| formula | space group | theory | DOS near EF (about ±0.4 eV) [states/eV per atom] |
|---|---|---|---|
| W-Ru-Ni compound WRuNi₂ | I4̄m2, tetragonal | r²SCAN | 0.908 |
| SnGe8C | Cm | optPBE-vdW | 0.124 |